Calculated properties

Q: What does DFT (r2SCAN) give for AlNaP in #12?
A: The theoretical direct band gap is 1.65 eV.

Q: What does hybrid DFT (HSE06) give for SnC2O4 in C2/c?
A: The theoretical direct band gap is 3.84 eV, the bandgap calculated with spin–orbit coupling (SOC) is 3.82 eV and the theoretical direct gap E$_{g}$,dir with spin-orbit coupling included is 3.83 eV.

Q: What does hybrid DFT (HSE06) give for AgTiVO5 in C2/c?
A: The theoretical direct band gap is 2.85 eV and the bandgap calculated with spin–orbit coupling (SOC) is 2.74 eV.

Q: What does r2SCAN+rVV10 give for Rb$_{4}$Br$_{3}$Cl in #221?
A: The theoretical direct band gap is 4.98 eV.

Q: What does DFT (r2SCAN) give for Al$_{4}$CaSi$_{2}$O$_{11}$ in #9?
A: The theoretical direct band gap is 6.49 eV.

Q: What does hybrid DFT (HSE06) give for Al$_{2}$CaKF$_{9}$ in #20?
A: The theoretical direct band gap is 9.75 eV and the bandgap calculated with spin–orbit coupling (SOC) is 9.75 eV.

Q: What does hybrid DFT (HSE06) give for Ac$_{2}$PrRb$_{3}$Se$_{6}$ in #12 (remark: 4f levels left out)?
A: The theoretical direct band gap is 3.17 eV.

Task: estimate the GW (G₀W₀@r2SCAN) result for InMg$_{2}$PN$_{4}$ in #31.
Answer: theoretical direct band gap 3.66 eV, Z$_{VBM}$ 0.78, spectral weight of the quasiparticle peak at the CBM 0.82, bandgap calculated with spin–orbit coupling (SOC) 3.63 eV and theoretical direct gap E$_{g}$,dir with spin-orbit coupling included 3.66 eV